According to LAK on r2SCAN geometries, an O atom (bonded to 1 In and 3 Zn; to 2 In and 3 Zn without the defect; 2.86 Å from the defect) at an O vacancy holding one H (charge -1; as H on metal; the missing O was bonded to 4 Zn; nearest metals Zn at 1.7 Å, Zn at 1.8 Å, Zn at 1.9 Å, Zn at 2.1 Å and Zn at 3.2 Å) in amorphous In-Zn-O with In:Zn = 1:5 (remark: such values missed their lab check; a learned potential made the glass; it may ionize in a larger cell; metals trap two of the electrons, and in HSE06 such forms are almost never as stable as charge +1) has a quadrupole coupling C_Q of ¹⁷O of -1.84 MHz.

At the HSE06 ΔSCF level, an O atom (bonded to 1 Si at 1.67 Å and 2 Hf at 2.11 to 2.30 Å; 5.2 Å from the defect's centre; 3.2 Å into the amorphous HfSiO4 from the interface) at an O vacancy (charge +2; 2.8 Å into the amorphous HfSiO4 from the interface) in a stack of Si(001)–HfSiO4 interface (remark: atoms' shifts narrowly missed their lab check; one small model of the interface) shows a core-level O 1s binding-energy shift (relative to the mean line inside the amorphous HfSiO4 without the defect) of 1.09 eV.

According to r2SCAN+rVV10, the reaction NH2N(CH3)2(g) → NH2* + N(CH3)2* (dissociative adsorption; NH2 goes to the Al rest atom and N(CH3)2 to the Al adatom) at an adatom and the nearest rest atom (bare Al and bare Al) on clean AlN(0001)-2×2 with Al adatoms (1.00 nm² cell) has a N-Al distance at the transition state (a bond that the reaction forms, shorter of two) of 2.00 Å, a N-Al distance at the transition state (a bond that the reaction forms, longer of two) of 2.03 Å, a N-N distance at the transition state (a bond that the reaction breaks) of 1.77 Å and a lower bound on the transition state's imaginary frequency of 1015 cm-1.

According to RPBE, Si diffusion along the Σ3(112)[1-10] symmetric tilt GB in fcc Cu (remark: the same calculation in r2SCAN missed its lab check) has a migration barrier of the pair of substitutional Si and a vacancy on Cu sites (along [1-10]) of 0.56 eV, a migration barrier of the pair of substitutional Si and a vacancy on Cu sites (along [11-1]) of 0.81 eV, a migration barrier of the Si interstitial or interstitialcy (along [1-10]) of 0.44 eV and a migration barrier of the Si interstitial or interstitialcy (along [11-1]) of 0.67 eV.

At the DFT-HSE06 level, a pair made of Ti incorporated on the Hf sublattice and Al incorporated on the Si sublattice (Ti_Hf–Al_Si) in zircon-type HfSiO4 (charge 0, spin 1/2, about Cs symmetry, nucleus: Ti with 8 O at 1.93 to 2.31 Å, part of the defect, 2.12 Å from the atom with the most spin) (remark: not checked against measurements) shows a quadrupole coupling eQVzz/h of ⁴⁷Ti of 24.8 MHz and a field-gradient asymmetry η of 0.28.

According to LDA on r2SCAN+rVV10 geometries, an m-ZrO2 (001) slab in vacuum (P21/c, 6 cation layers) (2×1 cell, bare, doped with 1 Ca for Zr and 1 O vacancy per 54 Å² cell, dopants in the outermost cation layer) (remark: the same calculation in r2SCAN+rVV10 missed its lab check; the doped film is only metastable with the dopants in the middle) has a segregation energy from the film's middle (negative if favorable) of -1.792 eV per Ca.

At the rev-vdW-DF2 level, TaF5* → TaF4* + F* on I-precovered, Al-terminated Al3Ta(110) (2.9 I/nm²) (1.4 nm² cell) (remark: this method missed its lab check on clean surfaces' barriers; an adsorbed state may be short-lived) shows an activation barrier from the adsorbed reactant of 0.06 eV.

At the PBEsol on r2SCAN geometries level, amorphous Cu50Ta50 with one Cu atom replaced by Li (mean over sites) (remark: not checked against measurements; a learned potential made the glass; only 2 sites gave a value; sites were chosen for an easy hop of the host's atom) shows a binding energy to a neighbouring Cu vacancy (positive if they attract) of -0.01 eV.

According to DD-PBE0 on HSE06 geometries, a pair made of K at an interstitial site and Ge incorporated on the Si sublattice (K_i–Ge_Si) in α-quartz SiO2 (space group P3221) (charge 0, spin 1/2, about C1 symmetry, nucleus: Ge with 4 O at 1.83 to 1.90 Å, part of the defect and with the most spin) (remark: this charge is never the stable one; the isotropic part lacks core polarization) has an isotropic ⁷³Ge hyperfine coupling a of -833 MHz and an axial ⁷³Ge hyperfine coupling b (A∥ = a + 2b) of -14.7 MHz.

According to LAK on r2SCAN geometries, an O atom (bonded to 2 In and 2 Zn; 2.90 Å from the defect) at an O vacancy (charge 0; the missing O was bonded to 4 In; nearest metals In at 1.4 Å, In at 2.0 Å, In at 2.4 Å, In at 2.8 Å and Zn at 3.7 Å) in amorphous In-Zn oxide (In:Zn = 2:1) (remark: such values missed their lab check; a learned potential made the glass) has a quadrupole coupling C_Q of ¹⁷O of 3.78 MHz.

According to optB88-vdW//rev-vdW-DF2, the reaction Al(CH3CH(CH2)CH3)2(Cp)* → Al(CH3CH(CH2)CH3)2* + (Cp)* on Al/Cu-terminated η2-CuAl(001) (axes b < c < a) (remark: the same calculation in rev-vdW-DF2 missed its lab check) has an energy of the transition state relative to the gas-phase reactant of -1.64 eV.

At the HSE06 (relaxed in HSE06) level, self-trapped holes (a peroxide at charge +2) in amorphous In-Ga oxide (In:Ga = 1:5) (mean over sites at the top of the valence band) (remark: a learned potential made the glass; not checked against measurements, and a related check on crystals missed) shows an effective correlation energy U of -0.45 eV.

According to r2SCAN+rVV10, a surface Al atom (bonded to 3 Al, and to 2 Cl and W of the adsorbate; 1.4 Å above the adsorbate-free surface's top heavy atom; one of 2 alike) beside the adsorbed product of the step WCl4* → WCl3* + Cl* (earlier: WCl5 dissociates at its bond to Cl) on bare Al(111) (coverage 0.91 per nm²) (remark: the product may have lower forms) has a shortest bond length Al-Al of 2.62 Å, a longest bond length Al-Al of 3.01 Å, a shortest bond length Al-Cl (to the adsorbate) of 2.25 Å, a longest bond length Al-Cl (to the adsorbate) of 2.39 Å and a bond length Al-W (to the adsorbate) of 2.60 Å.

According to PBEsol ΔSCF on r2SCAN+rVV10 geometries, a surface Zn atom (bonded to 4 O; 1.3 Å below the adsorbate-free surface's top heavy atom; one of 2 alike) beside the adsorbed product of the step OH* + H2S → SH* + H2O on hydroxyl-covered wurtzite-type ZnO(0001) bearing 5.6 bridge-bonded OH groups per square nanometer (coverage 0.92 per nm²) (remark: its lab check passed, but had no case like this; the slab has an unscreened polarization field; the slab's own field lowers the top's lines by roughly 0.2 eV against the substrate's; the product may have lower forms) has a core-level Zn 2p3/2 binding-energy shift (relative to the substrate's own line) of 0.54 eV.

At the ωB97M-V/C-PCM//B3LYP-D4 level, ClO⁻-mediated Ge–H bond oxidation of the SiGe model cluster GeH2(SiH3)–H in aqueous solution (3 further explicit waters, etchant at 1 mol/L, one-step oxidation) (remark: this method missed its lab check; B3LYP-D4 and ωB97M-V disagree, so the saddle may be misplaced; only the oxidant's O transfer was searched, and its Cl transfer may be much faster; ωB97M-V's barriers for Ge and SiGe are far above those from measured etch rates) shows a Gibbs energy barrier at 25 °C (largest rise from the reactants or any minimum reached first) of 134.1 kJ/mol and a log10 of the Eyring rate per bond in s⁻¹ (25 °C, 1 mol/L of etchant) of -10.7.

According to HISS, Fe on Y's site in cubic Y2O3 (space group Ia-3) (on the Y site with 6 O neighbours at a mean 2.28 Å, net spin 3 μB at charge +2 and 4 μB at charge +1) has a mass-weighted displacement ΔQ between the charge states (+2/+1) of 2.47 amu^½ Å and a largest displacement of an atom between the charge states (+2/+1) of 0.32 Å.